Simulation summary

At the DFT-r2SCAN level, Ru4 Si2 Zr1 (Pnma, No. 62) shows a ⟨V_Bader⟩(Zr) of 12.4 Å³, a ⟨V_Bader⟩(Ru) of 16.9 Å³ and a ⟨V_Bader⟩(Si) of 10.2 Å³.